MgYNiCu in F-43m, (110) surface, 9.2 Å film by GGA-PBEsol => surface energy σ 1.1 J m⁻²
Y3PSb2 in I4/mmm, tetragonal, (110) surface, 11.9-Å-thick slab by HSE (remark: doubtful: it includes the strain energy of another functional's geometry) => surface energy σ 0.5 J m⁻²
ZrFeSb in P63mc, hexagonal, (11-20) surface, 10.8-Å-thick slab by GGA-PBEsol (remark: doubtful) => surface energy σ 1.7 J m⁻²
MgCd3STe3 in P3m1, trigonal, (11-20) surface, 4.5-Å-thick slab by mBEEF (remark: doubtful: it includes the strain energy of another functional's geometry) => surface energy σ 0.2 J m⁻²
Ca3Pt2Au in Cmmm, orthorhombic, (100) surface, 9.8-Å-thick slab by optPBE-vdW (remark: doubtful: it includes the strain energy of another functional's geometry) => surface energy σ 0.8 J m⁻²
GaAlS2Se in Cm, monoclinic, (010) surface, 11.2-Å-thick slab by r²SCAN => surface energy σ 0.4 J m⁻²
Cd2Hg3S3Se2 in Imm2, (010) surface, 8.5 Å film by GGA-PBEsol => surface energy σ 0.3 J m⁻²
Fr2Ni3Te4 in Fmmm, (110) surface, 8.6 Å film by HISS (remark: doubtful: it includes the strain energy of another functional's geometry) => surface energy σ 0.6 J m⁻²